DFT results

In2AsN (space group P4/mmm)
functional: LAK
remark: doubtful: the cell and its end members may not have kept one structure
energy of mixing from InN and InAs in the Fm-3m structure: 454.9 meV/atom